Task: estimate the DD-RSH-CAM result for Ni substituting for B in Al7BN8 (Cm, monoclinic) (ordered alloy).
Answer: Ni–N nearest-neighbour bond length for charge +3 1.89 Å, displacement of Ni from the lattice site in charge state +3 0.17 Å, Ni–N nearest-neighbour bond length for charge 0 1.94 Å, displacement of Ni from the lattice site in charge state 0 0.07 Å, Ni–N nearest-neighbour bond length for charge -1 2.06 Å and displacement of Ni from the lattice site in charge state -1 0.11 Å